Computed values

hybrid DFT (HSE06) predicts that a complex of a vacant Ga site and Si at the As position (Va_{Ga}–Si_{As}) in gallium arsenide GaAs (in its lowest form at each charge) (remark: the pair may not be bound; a charge isn't stable at this strain) has a formation energy relative to the unstrained crystal at +2% biaxial strain in the (001) plane, most stable orientation, defect charge -3, Fermi energy at the valence band edge of -335 meV.